{"formula": "H_i in a-Ga2O3", "case": "number of atoms: 180, sample index: 5", "xc": "r2SCAN + transition-state theory", "remark": "a learned potential made the glass; the activation energy is too high, to judge by measurements", "log10 of the effective defect diffusivity in cm²/s at 100 °C, Fermi level at the conduction band minimum, including trapping at charge -1": -19.7, "log10 of the effective defect diffusivity in cm²/s at 200 °C, Fermi level at the conduction band minimum, including trapping at charge -1": -15.8, "log10 of the effective defect diffusivity in cm²/s at 300 °C, Fermi level at the conduction band minimum, including trapping at charge -1": -13.3, "log10 of the effective defect diffusivity in cm²/s at 400 °C, Fermi level at the conduction band minimum, including trapping at charge -1": -11.5}
{"formula": "*CF3C(O)CCOH → *CF3C(O)CCO + *H over Ir(211)", "xc": "rev-vdW-DF2", "remark": "this method missed its lab check", "energy barrier for the surface reaction from the adsorbed initial state [eV]": 0.78, "TS energy vs. gas-phase reactant [eV]": -3.58}